DFT results

r2SCAN+rVV10 on rescaled rev-vdW-DF2 geometries gives subsurface interstitial B under the Rh(110) surface (1.6 B atoms/nm², most stable site up to 2.15 Å deep) (remark: the same calculation in rev-vdW-DF2 missed its lab check on pure metals; a host atom moved far off its site) an absorption energy of B relative to BH<sub>3</sub>(g) − 3/2 H<sub>2</sub>(g) (negative = exothermic) of -1.38 eV and an energy relative to adsorbed B of 0.53 eV. HSE06 + transition-state theory with r2SCAN prefactors predicts that interstitial H in amorphous In-Si-O with an In/Si atomic ratio of 5/1 (155-atom model no. 3) (remark: a learned potential made the glass; the activation energy is too high, to judge by measurements on In-Ga-Zn oxides) has a log10 of the defect diffusion coefficient in cm²/s at 400 °C, with the Fermi level at the CBM and trapping at charge -1 of -12.0.